Calculated properties

With PBE, we obtain for the (101) surface of RuNi (P4/mmm) (6.4 Å film) a WF of 5.02 eV. With HSE06@PBE, we obtain for the (11-20) surface of KO3Cl phase II (R3m) (11.4 Å film) an electron affinity χ of 0.78 eV. Calculations on a 2D slab of Hf<sub>2</sub>Se<sub>3</sub>S (Cm) (2 layers) with PBE0@PBE yield an electron affinity χ of 4.46 eV. Calculations on Mg on the Ga site in GaAlO<sub>3</sub> (R3c) (1 in 8) with PBE yield a unit-cell parameter a of 4.941 Å, a unit-cell parameter c of 13.37 Å, a mean distance between the dopant and its 6 nearest neighbours of 2.083 Å and a volumetric strain based on volume per atom of 0.355 %. Calculations on a 2D slab of CdI2-type FeBr<sub>2</sub> (P-3m1) (4 layers) with rev-vdW-DF2 yield an electronic density of states near the Fermi level (within about 0.2 eV) of 0.953 states/eV per atom, a spin polarization near the Fermi level of -100 % and a highest spin magnetic moment among all atomic sites of 3.452 μB. With LDA, we obtain for RuCoNiAl<sub>3</sub> (P3m1) (remark: doubtful: it includes the strain energy of another functional's geometry) a formation enthalpy of -0.65 eV/atom. With PBE, we obtain for the (0001) surface plane of MgCuO3 (R-3) (thickness t = 4.6 Å) a highest spin magnetic moment among all atomic sites of 0.420 μB. Calculations on a (11-20)-oriented CdZnO<sub>2</sub> surface (R3m) (5.1 Å film) with PBE yield an electron affinity χ of 4.59 eV. Calculations on Ru<sub>2</sub>Ni (P-3m1) with PBEsol yield a unit-cell parameter a of 2.630 Å, a unit-cell parameter c of 6.296 Å, a mass density of 11.49 g/cm³, an average nearest-neighbour interatomic distance of 2.589 Å and a minimum interatomic distance of 2.588 Å. Calculations on a (10-10)-oriented C14 Laves phase TiFe<sub>2</sub> surface (P6<sub>3</sub>/mmc) (4.0 Å film) with LDA (remark: doubtful) yield an electronic density of states near the Fermi level (within about 0.2 eV) of 1.727 states/eV per atom. Calculations on a (0 0 1)-oriented B19 WIr surface (9.7 Å film) with PBEsol (remark: doubtful: it includes the strain energy of another functional's geometry) yield a surface energy of 2.88 J/m^2. With LDA, we obtain for the (11-20) surface of Al2PSb (P3m1) (18.4 Å film) an ionization energy of 4.81 eV. With PBE0@PBE, we obtain for a 2D slab of Sn<sub>2</sub>PtS<sub>2</sub>Se<sub>4</sub> (Cm) (2 layers) (remark: doubtful) an electron affinity χ of 4.54 eV. Calculations on ScIn<sub>2</sub>GaO<sub>6</sub> (R3) with r2SCAN (remark: doubtful: it includes the strain energy of another functional's geometry) yield an enthalpy of mixing ΔH<sub>mix</sub> from the R3 end members ScIn<sub>3</sub>O<sub>6</sub> and ScGa<sub>3</sub>O<sub>6</sub> of 17.87 meV/atom. Calculations on a neutral S vacancy in Co3S4 (I41/amd) (28-atom cell, Co-rich) with PET-OMat-S (machine-learned potential) yield an energy of formation of 1.57 eV. With PBEsol, we obtain for InAl<sub>2</sub>N<sub>2</sub>P (P3m1) an electronic density of states near the Fermi level (within about 0.2 eV) of 0.083 states/eV per atom, a Hill shear modulus of 50.03 GPa, a VRH Young's modulus of 132.2 GPa, a single-crystal elastic constant C11 of 189.0 GPa, a single-crystal elastic constant C12 of 86.15 GPa and a single-crystal elastic constant C13 of 78.00 GPa.